Q: What does ωB97M-V//ωB97X-D3(BJ) give for gaseous Si(NHSiMe3) (name: (trimethylsilylamido)silicon) (remark: not checked against measurements; a ground state's spin is unsure)?
A: The AEA is 0.23 eV and the VDE (anion) is 0.40 eV.

Task: estimate the ωB97M-V//ωB97X-D3(BJ) result for gaseous BF2(NHMe2) (name: (dimethylamine)difluoroboron) (remark: not checked against measurements).
Answer: EA (adiabatic, anion made up of loosely associated fragments) 0.59 eV

Q: What does r²SCAN-D4//ωB97X-D3(BJ) give for gaseous CH2FI (name: fluoroiodomethane) (remark: not checked against measurements)?
A: The EA (adiabatic, anion made up of loosely associated fragments) is 1.11 eV.

Task: estimate the ωB97M-V//ωB97X-D3(BJ) result for gaseous Ta(NMe2)4 (name: tetrakis(dimethylamido)tantalum) (remark: not checked against measurements; the ion is at best metastable).
Answer: AEA -0.28 eV and VDE (anion) 0.94 eV

Q: What does ωB97M-V//ωB97X-D3(BJ) give for gaseous VCl2I (name: dichloroiodovanadium) (remark: not checked against measurements)?
A: The AEA is 3.28 eV.

Q: What does CCSD(T)//ωB97X-D3(BJ) give for gaseous SeCl (name: selenium monochloride)?
A: The AEA is 2.44 eV.

Q: What does B2GP-PLYP-D3(BJ)//ωB97X-D3(BJ) give for gaseous [AlMe2Cl]2 (name: chlorodimethylaluminium dimer) (remark: not checked against measurements)?
A: The adiabatic electron affinity including structural rearrangement of the anion is 0.50 eV and the vertical photodetachment energy of the anion in its rearranged form is 3.29 eV.

Task: estimate the PBE0-D3(BJ)//ωB97X-D3(BJ) result for gaseous Hf(OMe)4(PH3) (name: tetramethoxo(phosphine)hafnium) (remark: not checked against measurements; the ion is at best metastable).
Answer: AEA -0.32 eV and VDE (anion) 0.89 eV

Task: estimate the ωB97M-V//ωB97X-D3(BJ) result for gaseous SnH2(OiPr) (name: dihydrido(isopropoxo)tin) (remark: not checked against measurements).
Answer: AEA 2.21 eV

Task: estimate the B2GP-PLYP-D3(BJ)//ωB97X-D3(BJ) result for gaseous SiMe2(CF3) (name: dimethyl(trifluoromethyl)silicon).
Answer: AEA 1.65 eV

Q: What does ωB97M-V//ωB97X-D3(BJ) give for gaseous GeCl(PMe3) (name: chloro(trimethylphosphine)germanium) (remark: not checked against measurements)?
A: The AEA is 0.50 eV.

Task: estimate the r²SCAN-D4//ωB97X-D3(BJ) result for gaseous Zn(NHtBu)2 (name: bis(tert-butylamido)zinc) (remark: not checked against measurements; the ion is at best metastable).
Answer: AEA -0.03 eV and VDE (anion) 0.96 eV